r2SCAN+rVV10 gives HfNbRe2 (Fm-3m) a crystal density of 16.09 g/cm^3, an E_compound − E_competing phases of 15 meV per atom, a crystal binding energy relative to isolated atoms of 7.73 eV atom⁻¹ and a Fermi-level density of states of 0.55 per eV per atom.